Computed values

When an O atom (in C3MnO3; bonded to C; one of 3 alike) of the adsorbed product of the step O-H* + Mn(MeCp)(CO)3 → O-Mn(CO)3* + MeCpH on (101) face of alpha-cristobalite SiO2 carrying 4.9 hydroxyls per square nanometre as single silanols (coverage 0.61 per nm²) is calculated with r2SCAN+rVV10 (remark: the product may have lower forms), the r(O-C) is 1.15 angstrom and the z coordinate relative to the highest non-hydrogen atom of the slab without adsorbate is 1.2 angstrom.

We ran r2SCAN+rVV10 on an O atom (bonded to C and Al; accepting an H bond from N) of intact adsorbed AlMe2(OiPr) on β-Si3N4(0001) with 6.0 F and 6.0 NH per nm² (coverage 0.67 per nm²) (remark: at best metastable, as a reacted form is lower) and found that its r(O-C) is 1.42 angstrom, its r(O-Al) is 1.74 angstrom, its accepted H-bond length (H···acceptor, N donor) is 1.91 angstrom and its z coordinate relative to the highest non-hydrogen atom of the slab without adsorbate is 1.5 angstrom.

When an O atom (in C4MoO4; bonded to C) of reacted Mo(CO)6 (split into C4MoO4 (on Ti), C (on Ti), O (on Ti) and CO (on Ti)) on bare Ti(0001) (coverage 0.84 per nm²) is calculated with r2SCAN+rVV10 (remark: other products may be lower), the r(O-C) is 1.15 angstrom and the z coordinate relative to the highest non-hydrogen atom of the slab without adsorbate is 4.2 angstrom.

When an O atom (bonded to C, and to Ti of the surface; accepting an H bond from O) of intact adsorbed hexafluoroacetylacetone (enol) on (111)-oriented TiN with one NH on every N site of the next growth layer (coverage 1.08 per nm²) is calculated with r2SCAN+rVV10 (remark: an idealized termination; a bond of the surface opens), the r(O-C) is 1.39 angstrom, the O–Ti(surf) bond length is 1.91 angstrom, the accepted H-bond length (H···acceptor, O donor) is 1.76 angstrom and the z coordinate relative to the highest non-hydrogen atom of the slab without adsorbate is 2.5 angstrom.

We ran r2SCAN+rVV10 on an O atom (bonded to C and Al, and to Hf of the surface) of intact adsorbed AlMe2(OiPr) on monoclinic HfO2(-111) fluorinated to 18.3 F atoms/nm² (coverage 0.76 per nm²) (remark: the surface is metastable, as it has a lower form; a bond of the surface opens) and found that its r(O-C) is 1.47 angstrom, its r(O-Al) is 1.93 angstrom, its O–Hf(surf) bond length is 2.03 angstrom and its z coordinate relative to the highest non-hydrogen atom of the slab without adsorbate is 1.4 angstrom.

We ran r2SCAN+rVV10 on an O atom (bonded to C, and to Pd of the surface) of intact adsorbed Mo(CO)6 on clean Pd(111) (coverage 0.95 per nm²) (remark: at best metastable, as a reacted form is lower) and found that its r(O-C) is 1.20 angstrom, its O–Pd(surf) bond length is 2.34 angstrom and its z coordinate relative to the highest non-hydrogen atom of the slab without adsorbate is 2.1 angstrom.

When the (O(i) + Sc(Si)) complex in 4H-silicon carbide (4H polytype, charge 0, Cs symmetry) is calculated with HSE06 at r2SCAN's lattice, the O-C bond distance at the defect site is 1.355 angstrom.

We ran r2SCAN+rVV10 on an O atom (in C4H10AlO; bonded to C and Al) of reacted AlMe2(OiPr) (split into C4H10AlO (on Cu and O) and CH3 (on O)) on clean (111)-oriented Cu2O surface (coverage 0.81 per nm²) (remark: another termination may be more stable; the surface is metastable, as it has a lower form; includes a rearrangement of the slab; other products may be lower) and found that its r(O-C) is 1.39 angstrom, its r(O-Al) is 1.74 angstrom and its z coordinate relative to the highest non-hydrogen atom of the slab without adsorbate is 1.8 angstrom.

When the (O(C) + Ge(C)) complex in cubic carbon (No. 227) (charge -2, Cs symmetry) is calculated with HSE06 at r2SCAN's lattice, the O-C bond distance at the defect site is 1.255 angstrom.

We ran r2SCAN+rVV10 on an O atom (in CO; bonded to C, and to W of the surface; one of 2 alike) of the adsorbed product of the step Co(C5H5)(CO)* → Co(C5H5)* + CO* (earlier: CoCp(CO)2 dissociates at its bond to CO) on clean W(110) (coverage 0.88 per nm²) (remark: the product may have lower forms) and found that its r(O-C) is 1.26 angstrom, its O–W(surf) bond length is 2.22 angstrom and its z coordinate relative to the highest non-hydrogen atom of the slab without adsorbate is 2.2 angstrom.